Simulation summary

Task: estimate the DFT (r2SCAN) result for orthorhombic GeLaPt in #44.
Answer: reflectivity at 450 nm 48 %, reflectivity at 550 nm 45 %, reflectivity at 633 nm 44 % and reflectivity at 650 nm 45 %

Q: What does r2SCAN+rVV10 give for C13H15BrF4N2 in Cc?
A: The ΔE_hull is 299 meV atom⁻¹, the E_coh per atom is 4.59 eV/atom and the ρ is 1.84 g/cm3.

Q: What does DFT (r2SCAN) give for rhombohedral B2O6PbPu in #148?
A: The me* in the ab plane is 37 mₑ and the electron effective mass along c is 24 mₑ.

Q: What does DFT (r2SCAN) give for hexagonal Al3Sc2W in #194?
A: The formation enthalpy is -0.35 eV/atom.

Task: estimate the DFT (r2SCAN) result for LiNb13O33 in C2/m.
Answer: Vzz(Li) 0.195 ×10²¹ V/m², (Vxx − Vyy)/Vzz at the Li site 0.50, absolute value of the nuclear quadrupole coupling constant of lithium 0.189 MHz and highest zero-field quadrupole resonance frequency of the Li nuclei 0.098 MHz

Task: estimate the DFT (r2SCAN) result for hexagonal Co3Si2Sr in #191.
Answer: average volume per atom 14.3 Å3/atom

Task: estimate the DFT (r2SCAN) result for Mg5Ir2 in P63/mmc.
Answer: unscreened Drude plasma energy 3.55 eV, minimum unscreened plasma energy over polarizations 2.75 eV, lowest volume plasmon energy Ep 13.08 eV, localized surface plasmon resonance quality factor −ε1/ε2 at 633 nm 0.29, solar absorptance αs (opaque) 40 % and daylight transmittance of a 10 nm film 27 %

Task: estimate the r2SCAN+U result for orthorhombic Ag2CuF5 in #55.
Answer: spontaneous magnetization 0.24 T and spin polarisation at the Fermi level -100 %

Task: estimate the DFT (r2SCAN) result for tetragonal Ga4Mo2Y in #139.
Answer: mean Bader basin volume V_Bader of Y 15.0 Å^3, mean Bader basin volume V_Bader of Mo 17.5 Å^3 and mean Bader basin volume V_Bader of Ga 16.8 Å^3

Task: estimate the DFT (r2SCAN) result for monoclinic GeNTh in #11.
Answer: ε2^inter(0.5 eV) 1.1, ε2^inter(0.75 eV) 2.1, ε2^inter(1 eV) 1.9, ε2^inter(1.25 eV) 1.4, ε2^inter(1.5 eV) 1.8 and ε2^inter(2 eV) 4.1

Q: What does r2SCAN+rVV10 give for rhombohedral AsBrRa2 in #166?
A: The me* in the ab plane is 0.46 mₑ and the electron effective mass along c is 0.45 mₑ.

Task: estimate the DFT (r2SCAN) result for orthorhombic Rh3Si4 in #62.
Answer: B0 196 GPa

Task: estimate the hybrid DFT (HSE06) result for triclinic O13P2V4 in #1.
Answer: calculated energy gap 2.63 eV

Task: estimate the DFT (r2SCAN) result for orthorhombic Pt3Sc2Si5 in #72.
Answer: Sc 3d partial density of states at the Fermi level per eV per Sc atom 0.44, Pt 5d partial density of states at the Fermi level per eV per Pt atom 0.13 and Si 3p partial density of states at the Fermi level per eV per Si atom 0.17

Q: What does r2SCAN+U give for orthorhombic FeO8OsSr4 in #65?
A: The electron effective mass along c is 0.76 mₑ and the me* along a is 38 mₑ.

Task: estimate the r2SCAN+rVV10 result for tetragonal CrCu2Se4 in #121.
Answer: ΔE_hull 144 meV atom⁻¹, E_coh per atom 3.56 eV/atom and ρ 5.39 g/cm3

Q: What does DFT (r2SCAN) give for tetragonal CuGaNiZn in #99?
A: The plasma frequency is 7.54 eV, the r.m.s. Fermi speed is 9.03 ×10⁵ m/s, the ρλ is 7.93 ×10⁻¹⁶ Ω m², the lowest free-carrier plasma energy is 7.52 eV, the maximum Drude plasma frequency is 7.58 eV and the ρ0λ along the best axis is 7.79 ×10⁻¹⁶ Ω m².

Q: What does DFT (r2SCAN) give for Ca2ZnSi3 in Fmmm?
A: The C44 is 41.4 GPa, the C55 is 56.9 GPa and the C66 is 41.5 GPa.

Q: What does r2SCAN+rVV10 shifted to the HSE06 gap give for rhombohedral platinic oxide (PtO2) in #166?
A: The n(0) is 2.44, the electronic contribution to the dielectric constant is 5.94, the n at 589 nm is 2.56, the birefringence Δn at long wavelengths is 0.599, the refractive-index anisotropy at 589 nm is 0.680 and the constringence is 16.

Q: What does DFT (r2SCAN) give for rhombohedral C5NbTa2Ti2 in #160?
A: The plasma frequency is 5.48 eV, the r.m.s. Fermi speed is 6.49 ×10⁵ m/s, the ρλ is 11.3 ×10⁻¹⁶ Ω m², the lowest free-carrier plasma energy is 5.21 eV, the maximum Drude plasma frequency is 5.60 eV and the ρ0λ along the best axis is 10.8 ×10⁻¹⁶ Ω m².

Task: estimate the DFT (r2SCAN) result for orthorhombic trimagnesium diarsenate (Mg3(AsO4)2) in #64.
Answer: average volume per atom 10.7 Å3/atom

Q: What does r2SCAN+rVV10 give for tetragonal Cl5Cs2FHf in #107?
A: The energy separation ΔE to the next valence band is 0.02 eV.

Task: estimate the r2SCAN+rVV10 result for Cs2BaUSe4 in P2/m.
Answer: barycentre of the filled part of the U 5f band referenced to the valence band edge Ev -0.82 eV, occupation n_4p per Se atom 4.9 and barycentre of the filled part of the Se 4p band referenced to the valence band edge Ev -2.09 eV

Task: estimate the DFT (r2SCAN) result for La3Zn8 in Immm.
Answer: spontaneous magnetization 0.073 T and spin polarisation at the Fermi level 4 %